Computed values

## cubic K<sub>2</sub>LiAlH<sub>6</sub>, +0.8% biaxial strain in the (001) plane
DFT-r2SCAN results
remark: without LO-TO splitting
highest-frequency Γ mode without LO–TO splitting: 1511 cm-1

## rhombohedral Ag<sub>2</sub>ZrCl<sub>6</sub> (space group R-3), -2% biaxial strain in the (0001) plane
r2SCAN+D3(BJ) results
out-of-plane strain ε<sub>⊥</sub> for the (0001) orientation: 2.154 %

## monoclinic CaMnTe<sub>2</sub>O<sub>8</sub> (space group C2/m)
DFT-PBEsol results
remark: doubtful
m<sub>h</sub>* (harmonic average over directions): 0.408 m_0

## rhombohedral H<sub>3</sub>SBr (space group R3m)
rVV10 results
average volume per atom: 15.2 Å^3/atom

## LaAg5 (space group F-43m)
DFT-r2SCAN results
heat of formation: -0.19 eV atom⁻¹

## TlCl2Br (space group Cm)
DFT (LDA) results
remark: doubtful
m<sub>h</sub>* (harmonic average over directions): 1.962 m_0

## monoclinic Pb<sub>2</sub>CdS<sub>2</sub>Se (space group Cm), +1% biaxial strain in the (001) plane
DFT-r2SCAN results
lowest zone-centre optic mode frequency (negative when imaginary): 35.94 cm-1
mean electronic dielectric constant ε<sub>∞</sub>: 10.29
direction-averaged n(0): 3.207

## Cd2Zn4SOTe4 (space group C2)
TASK results
electron band mass: 0.15 m_0

## Hf2Sn2Se5S3 (space group Cm)
PET-OMat-S+D3(BJ) (machine-learned potential) results
average volume per atom: 24.2 Å^3/atom

## tetragonal SnPbTi<sub>2</sub>O<sub>6</sub> (space group I4mm)
MN15-L results
remark: doubtful
electron band mass: 1.08 m_0

## YSeF (space group P-6m2)
DFT-PBEsol results
incompressibility: 101 GPa

## rock-salt MgSe
RS-DDH results
calculated band gap: 2.78 eV
experiment: MgSe (zinc blende, F-43m): band gap = 4.05 eV (300 K)

## tetragonal LaY<sub>2</sub>In (space group P4/mmm)
DFT-HSE06 results
heat of formation: -0.31 eV atom⁻¹

## trigonal HfPt<sub>2</sub>Se<sub>5</sub>Te (space group P3m1)
rVV10 results
incompressibility: 42 GPa

## orthorhombic TiMo<sub>2</sub> (space group Cmmm)
DFT-PBEsol results
density of electronic states g(E) within roughly 0.2 eV on either side of the Fermi level: 1.072 states/eV per atom
Hill shear modulus: 52.64 GPa
E<sub>VRH</sub>: 145.9 GPa
intraband plasma frequency ω<sub>p</sub> (isotropic average): 6.604 eV
direction-averaged resistivity scaling figure of merit (ρ<sub>0λ</sub>): 6.349 10⁻¹⁶ Ω m²
ν<sub>VRH</sub>: 0.386

## monoclinic BaMgPO<sub>4</sub>F (space group C2/c)
DFT (LDA) results
remark: doubtful
m<sub>h</sub>* (harmonic average over directions): 2.211 m_0

## orthorhombic HfSiC<sub>2</sub> (space group Pmc2<sub>1</sub>), -1.2% biaxial strain in the (001) plane
DFT-HSE06 results
calculated minimum direct energy gap: 1.078 eV
strain energy: 4.060 meV/atom
mean biaxial stress (tension positive): -4.139 GPa

## CaAlIn5 (space group P4/mmm)
MS1 results
density of electronic states g(E) within roughly 0.2 eV on either side of the Fermi level: 0.347 states/eV per atom

## monoclinic ScTeSe (space group Cm)
DFT-PBEsol results
heat of formation: -1.19 eV atom⁻¹

## orthorhombic Ag<sub>2</sub>GeSe<sub>2</sub>Te (space group Imm2)
optB88-vdW results
remark: doubtful: it includes the strain energy of another functional's geometry
heat of formation: -0.10 eV atom⁻¹

## cubic LiCaCoH<sub>6</sub> (space group F-43m), +2% biaxial strain in the (110) plane, other dimensions held
DFT-r2SCAN results
lowest zone-centre optic mode frequency (negative when imaginary): 146.5 cm-1
mean electronic dielectric constant ε<sub>∞</sub>: 3.886
direction-averaged n(0): 1.971

## AlSCl (space group C2/m)
DFT (LDA) results
calculated minimum direct energy gap: 3.695 eV

## Zn5SeTe4 (space group Imm2)
GW (G0W0 from r2SCAN) results
calculated band gap: 2.29 eV

## Hf1 S6 Ti1 Zr1 (space group Cm), uniaxial strain ∥ [010]: +1.2%
r2SCAN+D3(BJ) results
average volume per atom: 21.6 Å^3/atom